DFT results

TiN(111), with a full layer of O in the places of the next N, and H on one O in three versus methylated amorphous SiO2 (a model of SiOCH), with 2.8 Si-CH3 and 1.4 OH per nm², initial uptake of bis(ethylcyclopentadienyl)ruthenium with no inhibitor, precursor at 10 Pa; transition-state theory on optB88-vdW//r2SCAN+rVV10 (no better than guessing on published processes) (remark: r2SCAN+rVV10 missed its lab check on sticking probabilities; first steps on ideal surfaces, not a film's selectivity; one patch of a glass that a learned potential made; the limits are for a further step that takes 1 s or no time; the slab may have a lower form; this approach missed its lab check on selectivity; uptake on SiOCH may be too high; uptake on oxidised TiN is rough); log₁₀ of uptake rate on oxidized TiN over SiOCH (lower limit, 150 °C): 2.2; upper bound on log10(rox-TiN/r_SiOCH) at 150 °C: 18.1